At the LDA on r2SCAN+rVV10 geometries level, a freestanding (010)-oriented HfO₂ thin film 6 cation layers thick, cut from the ferroelectric orthorhombic Pca2_1 phase (polar axis ∥ c, 2 O removed and 2 NH put in instead at each surface of a 26 Å² cell) (remark: not checked against measurements) shows a surface energy (mean of both faces, relative to the crystal and free NH3 and H2O at 0 K) of 3.3 J/m2, an energy relative to the bulk monoclinic (P21/c) phase and free NH3 and H2O at 0 K of 940.9 meV per cation, an energy of the crystal that it was cut from relative to the bulk monoclinic (P21/c) phase of 48.6 meV per cation and an energy change from the bare film (per O replaced by NH, taking up NH3 and giving off H2O, negative if favorable) of 0.926 eV.

At the r2SCAN meta-GGA level, an In atom (neighbours O at 2.01, 2.13, 2.25, 2.49 and 2.58 Å; nearest metal Ga at 3.13 Å; 2.06 Å from the defect) with the most spin in its sphere at an O vacancy (charge +1; the missing O was bonded to 3 In and 1 Zn; nearest metals In at 2.1 Å, In at 2.3 Å, In at 2.4 Å, Zn at 2.4 Å and Zn at 3.0 Å) in InGaZnO₄ in the amorphous phase (remark: a learned potential made the glass; it may ionize in a larger cell; this form is never the stable one in HSE06) shows a net s spin on the atom (in its PAW sphere) of 0.102 electrons, a net p spin on the atom (in its PAW sphere) of 0.056 electrons and a net d spin on the atom (in its PAW sphere) of 0.000 electrons.